First-principles data

Calculations on TiW2NiSi4 (space group Pm) with GGA-PBEsol yield a density of states within about 0.2 eV of the Fermi level of 0.671 states/eV per atom.

Calculations on trigonal SrCa3Au4 intermetallic (space group No. 156) with LAK yield a density of states within about 0.2 eV of the Fermi level of 0.390 states/eV per atom.

Calculations on cubic RhNi7 intermetallic (space group No. 225) (-2.4% biaxial strain in the (001) plane, other dimensions held) with LDA yield a density of states within about 0.2 eV of the Fermi level of 1.751 states/eV per atom, a spin polarisation near the Fermi level of -44.54 %, a largest spin moment on one atom of 0.710 μB, a magnetocrystalline anisotropy (positive for an easy axis) of -0.012 meV/atom, a magnetocrystalline anisotropy per volume (positive for an easy axis) of -0.195 MJ/m³ and an orbital moment of the most magnetic element of 0.036 μB.

With rSCAN, we obtain for L12 NbAl3 a density of states within about 0.2 eV of the Fermi level of 0.508 states/eV per atom and a mean Fermi velocity of 5.606 10⁵ m/s.

Calculations on cubic B1 N3 Zr4 (space group No. 221) (at 4 GPa) with OFR2 yield a density of states within about 0.2 eV of the Fermi level of 0.311 states/eV per atom.

Calculations on Ta5Ru (space group Cmmm) with LDA yield a density of states within about 0.2 eV of the Fermi level of 0.801 states/eV per atom.

Calculations on AlB2-type MnB2 with TM (remark: not the ground state) yield a density of states within about 0.2 eV of the Fermi level of 0.283 states/eV per atom, a mean Fermi velocity of 5.256 10⁵ m/s, a spin polarisation near the Fermi level of 2.89 % and a largest spin moment on one atom of 1.802 μB. When it is measured, the ordered moment is 2.6 μB (for Mn, 77 K).

With rVV10, we obtain for orthorhombic Cd1 S1 Se1 Sn1 (space group No. 25) (at 8 GPa) a density of states within about 0.2 eV of the Fermi level of 0.216 states/eV per atom.

Calculations on WCo2Al (space group Fm-3m) (on the lattice of TaCo2Al) with GGA-PBEsol yield a density of states within about 0.2 eV of the Fermi level of 1.141 states/eV per atom, a mean Fermi velocity of 2.114 10⁵ m/s, a spin polarisation near the Fermi level of -45.18 % and a largest spin moment on one atom of 0.885 μB.

With r²SCAN, we obtain for tetragonal CaZn3In intermetallic (space group No. 107) a density of states within about 0.2 eV of the Fermi level of 0.396 states/eV per atom.

Calculations on hexagonal LaGa2 intermetallic (space group No. 191) (-2.4% biaxial strain in the (11-20) plane) with GGA-PBEsol yield a density of states within about 0.2 eV of the Fermi level of 0.609 states/eV per atom, a mean Fermi velocity of 4.331 10⁵ m/s, an energy relative to the unstrained cell of 13.83 meV/atom and a mean in-plane stress, positive in tension of -4.043 GPa.

With r²SCAN, we obtain for CrB-type YSi (+2.25% shear strain between [001] and [010]) a density of states within about 0.2 eV of the Fermi level of 0.479 states/eV per atom, a mean Fermi velocity of 4.672 10⁵ m/s, an energy relative to the unstrained cell of 1.870 meV/atom and a shear stress of 1.200 GPa.